| crystal | case | functional | remark | result |
|---|---|---|---|---|
| W/o-Hf0.5Zr0.5O2/W stack in short circuit ((001)-oriented Pca2_1 film, (110)-oriented metal) | 8 cation planes thick, ordered alloy, bcc W strained to fit the film, abrupt single-domain model, polarization counted from cubic fluorite, with W in place of all the outermost cations and 1 O added for each outermost cation at its top interface, polarized toward the top interface, at the interface that the polarization points away from | r2SCAN+rVV10 | not checked against measurements | area-normalised count of contacts from film hafnium to electrode tungsten 15.1 per nm²; shortest Hf(film)–W(electrode) distance 2.94 Å; mean interfacial bond length between film Hf and electrode W 3.51 Å |
| elementary step *Al(CH3)3 + *RuOF4 → *Al(CH3)3F + *RuOF3 on the Ru(0001) surface | - | harmonic transition-state theory on RPBE//rev-vdW-DF2 | a bond is so stretched that an adsorbate may be little more than its pieces; a pose with a barely broken bond is lower; only an estimate, as no saddle converged | log10 k_b (s⁻¹ per site, unit coverages) at 300 °C -5.1 |
| a (110) superlattice of rutile TiO2 and HfO2 | 1 and 1 cation planes in turn, stress-free, space group Pm, the ideal rutile cell's axes a ≤ b | GGA-PBEsol | not checked against measurements | lattice parameter a 4.743 Å; b 4.743 Å; unit cell parameter c 3.103 Å; unit-cell volume per formula unit (V/Z) 34.88 Å³; max(abs(α − 90°), abs(β − 90°), abs(γ − 90°)) 1.4 ° |
| otherwise clean silicon (001)-(2×1) surface | reaction SiH2Cl* → SiH2* + Cl* (decomposition of an adsorbed fragment; the group's Cl moves to a surface Si atom that is two bonds from its site, and its Si atom bonds to a surface Si atom that is bonded to its site) at neighbouring atoms of two dimers in one row (Si-SiH2Cl and Si-Cl), in-plane supercell area 2.36 nm² | HSE06-D3(BJ)//r2SCAN+rVV10 | not checked against measurements; its electronic state is in doubt | ΔE_rxn -0.71 eV |